Calculations on the W_Hf–H_i pair in ordered Hf0.5Zr0.5O2 (Pc, #7) (net spin moment: 2 μB for charge -1, 1 μB for charge -2, metastable defect configuration for charge -2) with hybrid DFT (HSE06) yield an offset ΔQ of the potential energy curve minima for charge states -1 and -2 of 5.09 amu^½ Å and a max. atomic displacement, -1/-2 of 0.26 angstrom.
With DFT (r2SCAN), we obtain for the H_i–O_i pair in 4H-SiC (P63mc, #186) (net spin moment: 1 μB for charge 0, 0 μB for charge -1, metastable defect configuration for charge 0) (remark: one charge is never the lowest (negative U)) an offset ΔQ of the potential energy curve minima for charge states 0 and -1 of 0.74 amu^½ Å and a max. atomic displacement, 0/-1 of 0.21 angstrom.
With HISS, we obtain for Al on Zn's site next to a vacancy of In in InGaZnO4 (P2/m) (with its cations ordered, on the In site with 6 O neighbours at a mean 2.19 Å, net spin 1 μB at charge +1 and 2 μB at charge 0, in a metastable form at charge +1) (remark: the same atoms are lower as another defect; may be a broken-symmetry spin state; one charge is never the lowest (negative U); the spin is unsure) an offset ΔQ of the potential energy curve minima for charge states +1 and 0 of 3.59 amu^½ Å and a max. atomic displacement, +1/0 of 0.24 angstrom.
With hybrid DFT (HSE06), we obtain for N on O's site next to interstitial Li in α-quartz SiO2 (P3221) (net spin 1 μB at charge +1 and 0 μB at charge 0) an offset ΔQ of the potential energy curve minima for charge states +1 and 0 of 1.87 amu^½ Å and a max. atomic displacement, +1/0 of 0.21 angstrom.